Computed values

crystal & system & functional & calculated minimum vertical band gap [eV] \\
\hline
orthorhombic O$_3$PbZr & (001) biaxial strain, ε = +3% & GW (G0W0@r²SCAN) & 3.774 \\